DFT results

crystal, symmetry, case, theory, remark, result
SrAuSbSe3, P21/m, "Y substituting for Sr, 1 in 4", r2SCAN+SOC, -, DOS within ~0.4 eV of EF 0.154 states/eV per atom
ordered Sc0.2In0.4Ga0.4N, Cm, -, MS1, doubtful, harmonic average of the effective mass of holes over crystal directions 0.480 m_e
Hg1 Pb5 Te6, C2/m, "neutral Te vacancy (V_Te) (site 2 of 2), 36-atom host supercell, chemical potentials taken from the elemental phases", LDA, doubtful: it includes the strain energy of another functional's geometry, defect formation energy 1.8 eV
ordered HfPtS1.5Se2.5, Cm, "free-standing 2D crystal, 2 monolayers", sX-LDA, doubtful, VBM depth below vacuum 6.0 eV
Al1 Ga2 O6 Sc1, C2/c, "(001) surface plane, 7.7 Å thick film", PBEsol, -, electron affinity 4.0 eV
MgPb2SSe2, Imm2, "(010) surface, 11.8 Å film", rSCAN, doubtful: it includes the strain energy of another functional's geometry, surface energy σ 0.2 J/m^2
α-UH2O4, -, -, LDA+U, -, calculated maximum bandgap in the neighbourhood of the Fermi energy 2.951 eV; calculated occupied-unoccupied gap 2.951 eV
L12 VRh3, -, "(111) surface plane, 8.7 Å thick film", HSE06, -, calculated energy band gap 0.0 eV
Cu8 Ga1 Si2, Immm, -, r2SCAN, -, DOS within ~0.4 eV of EF 0.257 states/eV per atom
Au1 Cl1 O1, R-3, "neutral Cl on the Au site (Cl_Au), 36-atom host supercell, chemical potentials taken from the elemental phases", GAM, doubtful: it includes the strain energy of another functional's geometry, defect formation energy 2.2 eV
Cl2 Rb1, I4/mmm, "(100) surface plane, 4.5 Å thick film", r2SCAN, -, surface energy σ 0.2 J/m^2
Sb7 Y1, Pm, two widely spaced dopants, r2SCAN, -, E(pair) − E(isolated defects) -0.394 eV
ordered HgSe0.5Te0.5, Pmn21, "(100) surface plane, 6.7 Å thick film", LDA, doubtful: it includes the strain energy of another functional's geometry, surface energy σ 0.3 J/m^2
HgMg2S2Se, Cm, -, PBEsol, -, bulk modulus B 54 GPa
MnFe4Pd2Ni, P4/mmm, -, r2SCAN, -, calculated energy band gap 0.0 eV
CaZr2Pd9, P4/mmm, "Ta substituting for Zr, 1 in 4", PBEsol, -, ΔE_sub 1.1 eV